Simulation summary

[RPBE] CO on clean Rh(111), molecularly adsorbed at 1.01 per nm²: shortest C_ads–Rh_surf bond distance = 2.08 angstrom